[r2SCAN meta-GGA] Ca2NiSi3 (C2221, no. 20), (001) surface plane, non-spin-polarized: surface energy = 1.08 J/m2
[r2SCAN+rVV10] Au3BiPd4Pt2 (I4/mmm, no. 139): bulk modulus = 181 GPa